{"formula": "SnIn2Te4", "sg": "I-4m2", "xc": "PBEsol", "density of states within about 0.2 eV of the Fermi energy [states/eV per atom]": 0.438}
{"formula": "Ga5AlN6", "sg": "P31m", "case": "+2% uniaxial strain along [11-20]", "xc": "GFN1-xTB (tight binding)", "mean atomic volume [Å^3/atom]": 13.0}
{"formula": "MnFe2Pt2Ni7", "sg": "Pmmm", "xc": "PBE", "longest center-to-vertex distance in the Ni coordination polyhedron [Å]": 2.651}
{"formula": "Fe2PtPd", "sg": "Pmmm", "xc": "RPBE", "density of states within about 0.2 eV of the Fermi energy [states/eV per atom]": 0.722, "average Fermi velocity [10⁵ m/s]": 4.134, "spin polarization near the Fermi level [%]": -56.25, "highest spin moment of any atom [μB]": 3.053}